- RbAlO2 (I-42d), (110) surface, 11.9 Å film: HSE12s valence band maximum below the vacuum level 5.80 eV
- LaYNiCu (F-43m): LDA (remark: doubtful: it includes the strain energy of another functional's geometry) heat of formation -0.16 eV/atom
- AgHg$_{2}$BS$_{4}$ (Pmn2$_{1}$), Se atom occupying a S lattice site (site 3 of 3), sublattice concentration 1/16: PET-OMAD-S+D3(BJ) (machine-learned potential) substitutional energy 0.44 eV
- Cu$_{6}$BiO$_{8}$ (Fm-3m), neutral Bi self-interstitial, 30 atoms/cell: HSE12s D(E) averaged from about 0.4 eV below to about 0.4 eV above E$_{F}$ 0.499 states/eV per atom
- SiC (P3m1), Co substituting for Si (site 4 of 5), 1 in 20: r2SCAN total spin moment m$_{s}$ of the cell 1 μ_B, largest atomic spin magnetic moment 1.048 μ_B
- PoO$_{2}$ (Fm-3m), Sb atom occupying a Po lattice site, sublattice concentration 1/16: PBEsol (remark: doubtful: the cell isn't fully relaxed) total spin moment m$_{s}$ of the cell 1 μ_B, largest atomic spin magnetic moment 0.222 μ_B
- ZrPt$_{5}$Zn$_{4}$ (P4/mmm): r2SCAN volume per atom 14.9 Å³ per atom
- FeF$_{2}$, thin (001)-oriented layer, ca. 10 Å thick, outermost fluorine exchanged for hydrogen: HSE06 (remark: doubtful: the result may owe much to the strain of another method's geometry) valence band maximum below the vacuum level 4.89 eV